A neutral Zr vacancy (15-fold site) in PtTiZr$_{2}$Si$_{4}$ (space group Pm, monoclinic) (32-atom cell, chemical potentials of the pure elements) was studied in SevenNet-l3i5 (machine-learned potential), where its defect formation energy equals 3.22 eV. A neutral C vacancy (next to 3 Nb and 3 V) in V$_{2}$Nb$_{3}$C$_{2}$N$_{3}$ (space group P3m1, trigonal) (40-atom cell, chemical potentials of the pure elements) was studied in HSE06 (remark: doubtful: it includes the strain energy of another functional's geometry), where its defect formation energy equals 1.24 eV. A neutral Zr vacancy in a sheet of ZrHfS$_{2}$Te$_{2}$ (36-atom cell, chemical potentials of the pure elements) was studied in PET-OMat-S (machine-learned potential), where its defect formation energy equals 6.11 eV. A neutral Na vacancy (site 2 of 2) in ZnNa$_{2}$O$_{2}$ (space group P2$_{1}$/c, monoclinic) (40-atom cell, chemical potentials of the pure elements) was studied in PBEsol, where its defect formation energy equals 2.86 eV. A neutral Ga antisite on the Ag site in Ga$_{2}$Ag$_{3}$Ca (space group P6/mmm, hexagonal) (36-atom cell, chemical potentials of the pure elements) was studied in PBEsol, where its defect formation energy equals -0.05 eV. Within r2SCAN+SOC, neutral H in an interstitial position in CuNb$_{2}$Ti (space group P4mm, tetragonal) (32-atom cell, chemical potentials of the pure elements) (remark: doubtful: it includes the strain energy of another functional's geometry) is found to have a defect formation energy of -0.46 eV. Within r²SCAN, neutral H in an interstitial position in SnGe$_{5}$ (space group P2$_{1}$, monoclinic) (supercell of 24 atoms, under tin-rich conditions) is found to have a defect formation energy of 0.86 eV. A neutral W antisite on the Te site (site 4 of 4) in WNb$_{2}$Se$_{2}$Te$_{4}$ (space group P3m1, trigonal) (36-atom cell, chemical potentials of the pure elements) was studied in vdW-DF-cx (remark: doubtful: it includes the strain energy of another functional's geometry), where its defect formation energy equals 3.30 eV.